First-principles data

## IrZr3N (Cmcm), neutral V_N, supercell size: 30 atoms, reference: pure elements
r²SCAN+SOC results
defect formation energy: 4.3 eV

## InPd2Ti2Sb (Fdd2), neutral V_Ti, supercell size: 24 atoms, reference: pure elements
N12 results
remark: doubtful: it includes the strain energy of another functional's geometry
defect formation energy: 2.7 eV

## GaCo2Fe (P4/mmm), neutral V_Ga, supercell size: 32 atoms, reference: pure elements
mBEEF results
remark: doubtful: it includes the strain energy of another functional's geometry
defect formation energy: 3.9 eV

## InNi6V (P4/mmm), neutral Vac_In, supercell size: 32 atoms, reference: pure elements
DFT (PBEsol) results
defect formation energy: 2.5 eV

## Hf2Ti2Al3 (Cmmm), neutral Al-on-Ti antisite, 28-atom cell, from the pure elements
r2SCAN meta-GGA results
defect formation energy: 0.7 eV

## Ga6AlBAs8 (Pm), neutral Al-on-Ga antisite (site 5 of 6), 64-atom cell, from the pure elements
BEEF-vdW results
remark: doubtful: it includes the strain energy of another functional's geometry
defect formation energy: -0.3 eV

## In4PtIrSc2 (Amm2), neutral V_In (12-fold site), supercell size: 24 atoms, reference: pure elements
PET-MAD-S 1.6 (machine-learned potential) results
defect formation energy: 1.8 eV

## Ga2IrBa (P63/mmc), neutral Ir_i, supercell size: 32 atoms, reference: pure elements
MS1 results
remark: doubtful: it includes the strain energy of another functional's geometry
defect formation energy: 1.5 eV